r2SCAN+rVV10 predicts that a free-standing (010) film of 4 cation layers cut from polar orthorhombic (Pca21) ZrO2 (polar axis c, with 2 H2O taken up on each face per 27 Å² cell) (remark: the same calculation in HSE06 missed its lab check; it may have no barrier to the lower form; sensitive to the arrangement of H; only metastable; the k-mesh can miss a band edge) has an ionisation energy (from the bulk band edge, mean of both faces) of 7.21 eV.
r2SCAN+rVV10 predicts that a free-standing (010) film of 2 cation layers cut from polar orthorhombic (Pmn21) HfO2 (indexed on a 3.4 × 5.1 × 3.8 Å cell, bare) (remark: the same calculation in HSE06 missed its lab check; the k-mesh can miss a band edge) has an ionisation energy (from the bulk band edge, mean of both faces) of 7.81 eV.
one-shot HSE06 on r2SCAN+rVV10 orbitals and geometries gives a free-standing (111) slab of polar orthorhombic (Pca21) Hf$_{0.5}$Zr$_{0.5}$O$_{2}$ with 5 cation layers (polar c axis, layer-by-layer Hf/Zr ordering, 1 adsorbed NH$_{3}$ per face per 45 Å² surface unit cell) (remark: this method missed its lab check; sensitive to the arrangement of H; the k-mesh can miss a band edge) an ionisation energy (from the bulk band edge, polarization's positive face) of 6.05 eV and an ionisation energy (from the bulk band edge, polarization's negative face) of 7.59 eV.